Computed values

With DFT-r2SCAN, we obtain for an O atom (bonded to 2 In and 2 Zn; 3.01 Å from the defect) at an O vacancy holding one H (charge -1; as H on metal; the missing O was bonded to 2 In and 1 Ga; nearest metals In at 1.6 Å, In at 2.0 Å, In at 2.9 Å, In at 3.5 Å and Ga at 3.5 Å) in amorphous InGaZnO4 of low density (5.24 g/cm³) (remark: not checked against measurements; a learned potential made the glass; metals trap two of the electrons, and in HSE06 such forms are almost never as stable as charge +1; without the cell's charged background, about 0.2 eV higher per unit of positive charge; with the core hole its sign may differ) an O 1s binding energy shift in the initial-state approximation, relative to the O mean in the pristine film of 0.38 eV and an initial-state chemical shift of the O 1s XPS binding energy from the same atom's defect-free value of -0.08 eV.